Computed values

r2SCAN shifted to the HSE06 gap predicts that Zn$_{4}$CdSe$_{5}$ (I-4m2) has a calculated energy difference ΔE (absorption onset minus band gap) of 0.05 eV, a direct absorption edge (α = 10 μm⁻¹) of 3.46 eV, a direct absorption coefficient at 589 nm of 0.00 per μm and an ideal PCE at 0.5 μm absorber thickness (direct transitions only) of 18.7 %.